Calculated properties

crystal; case; theory; remark; IAO atomic charge of gallium in the electronic ground state [e]
all-amorphous Al₂O₃-on-In₃GaZn₂O₈ stack; "Ga atom (bonded to 4 O at 1.78 to 1.92 Å; 2.6 Å from the defect's centre; 0.9 Å into the amorphous In3GaZn2O8 from the interface) at an O vacancy with added H (charge +3; 0.9 Å into the amorphous In3GaZn2O8 from the interface) in a stack"; DFT-HSE06; "one small model of the interface; includes a wider rearrangement of the stack; atoms move off their sites; the passivant doesn't stay bonded at the defect"; 1.12